We ran r2SCAN+rVV10 on Pca21 ZrO2(100) on R-3m NaN3(01-12) and found that its ideal work of separation (W_sep) is 0.713 J/m², its minimum atom–atom distance between film and substrate is 2.25 Å and its interface dipole potential step ΔV is 1.61 eV. We ran r2SCAN+rVV10 on cubic ThN (111) on a β-PbF2 (111) substrate (remark: this method failed a lab check: work of separation) and found that its ideal work of separation (W_sep) is 2.56 J/m². We ran r2SCAN+rVV10 on cubic LaPd3 (111) on a layered LiNbO2 (0001) substrate (remark: this method failed a lab check: work of separation) and found that its ideal work of separation (W_sep) is 1.59 J/m². When bcc Na (110) on a cubic Ni3Ge (110) substrate is calculated with r2SCAN+rVV10, the ideal work of separation (W_sep) is 1.70 J/m², the minimum atom–atom distance between film and substrate is 2.74 Å and the Φ(film) − Φ(substrate) is -1.41 eV. We ran r2SCAN+rVV10 on P-6m2 WC(10-10) on Pm-3m ScAl3(100) and found that its ideal work of separation (W_sep) is 4.30 J/m², its minimum atom–atom distance between film and substrate is 2.14 Å and its Φ(film) − Φ(substrate) is 1.04 eV. We ran r2SCAN+rVV10 on P63mc CdS(10-10) on P-421m BaS3(101), fit 2 and found that its ideal work of separation (W_sep) is 0.600 J/m², its minimum atom–atom distance between film and substrate is 2.64 Å and its interface dipole potential step ΔV is 1.25 eV. When Fm-3m Cu(100) on I4/mmm BaO2(001) is calculated with r2SCAN+rVV10 (remark: this method failed a lab check: work of separation), the ideal work of separation (W_sep) is 1.73 J/m². We ran r2SCAN+rVV10 on rhombohedral CrGeTe3 (0001) on a cubic Ge (111) substrate and found that its ideal work of separation (W_sep) is 0.636 J/m², its minimum atom–atom distance between film and substrate is 3.32 Å and its interface dipole potential step ΔV is -0.328 eV.